Simulation summary

| crystal | system | theory | remark | total electron-impact ionization cross section at 100 eV [Å²] | total electron-impact ionization cross section at 200 eV [Å²] | total electron-impact ionization cross section at 500 eV [Å²] | total electron-impact ionization cross section at 1000 eV [Å²] |
|---|---|---|---|---|---|---|---|
| gaseous ZrCl3(OEt) | name: trichloro(ethoxo)zirconium | binary-encounter-Bethe (BEB) theory on G0W0 levels//ωB97X-D3(BJ) | not checked against measurements | 20.9 | 16.5 | 9.63 | 5.82 |
| gaseous GeH3(OH) | name: hydroxygermane | binary-encounter-Bethe (BEB) theory on G0W0 levels//ωB97X-D3(BJ) | not checked against measurements | 6.26 | 4.96 | 2.90 | 1.75 |
| gaseous InH3(CO) | name: carbonyltrihydridoindium | binary-encounter-Bethe (BEB) theory on G0W0 levels//ωB97X-D3(BJ) | not checked against measurements | 8.35 | 6.92 | 4.29 | 2.67 |
| gaseous CHF2CH2 | name: 2,2-difluoroethyl radical | binary-encounter-Bethe (BEB) theory on G0W0 levels//ωB97X-D3(BJ) | not checked against measurements | 6.95 | 6.08 | 3.86 | 2.42 |
| gaseous ICN | name: cyanogen iodide | binary-encounter-Bethe (BEB) theory on G0W0 levels//ωB97X-D3(BJ) | not checked against measurements | 7.55 | 5.86 | 3.38 | 2.03 |
| gaseous SiHMe2Cl | name: chlorodimethylsilane | binary-encounter-Bethe (BEB) theory on G0W0 levels//ωB97X-D3(BJ) | not checked against measurements | 12.7 | 9.77 | 5.57 | 3.33 |
| gaseous TaO(OH)(OtBu)2 | name: bis(tert-butoxo)(hydroxo)oxotantalum | binary-encounter-Bethe (BEB) theory on G0W0 levels//ωB97X-D3(BJ) | not checked against measurements | 34.0 | 27.6 | 16.5 | 10.1 |
| gaseous SiHFClI | name: chlorofluoroiodosilane | binary-encounter-Bethe (BEB) theory on G0W0 levels//ωB97X-D3(BJ) | not checked against measurements | 11.8 | 9.11 | 5.26 | 3.17 |
| gaseous GeH3Me | name: methylgermane | binary-encounter-Bethe (BEB) theory on G0W0 levels//ωB97X-D3(BJ) | not checked against measurements | 7.53 | 5.66 | 3.17 | 1.89 |
| gaseous Ti(vinyl)Cl3 | name: trichloro(vinyl)titanium | binary-encounter-Bethe (BEB) theory on G0W0 levels//ωB97X-D3(BJ) | not checked against measurements | 18.0 | 14.1 | 8.19 | 4.94 |
| gaseous AsOCl2 | name: dichlorooxoarsenic | binary-encounter-Bethe (BEB) theory on G0W0 levels//ωB97X-D3(BJ) | not checked against measurements | 11.1 | 8.72 | 5.08 | 3.06 |
| gaseous AlH2Et | name: ethyldihydridoaluminium | binary-encounter-Bethe (BEB) theory on G0W0 levels//ωB97X-D3(BJ) | not checked against measurements | 9.69 | 7.33 | 4.14 | 2.47 |
| gaseous TiCl3(OMe) | name: trichloro(methoxo)titanium | binary-encounter-Bethe (BEB) theory on G0W0 levels//ωB97X-D3(BJ) | not checked against measurements | 17.6 | 14.0 | 8.23 | 4.99 |
| gaseous MoO2MeCl | name: chloro(methyl)dioxomolybdenum | binary-encounter-Bethe (BEB) theory on G0W0 levels//ωB97X-D3(BJ) | not checked against measurements | 13.4 | 11.1 | 6.68 | 4.09 |
| gaseous GeMe3F | name: fluorotrimethylgermane | binary-encounter-Bethe (BEB) theory on G0W0 levels//ωB97X-D3(BJ) | not checked against measurements | 13.4 | 10.7 | 6.34 | 3.85 |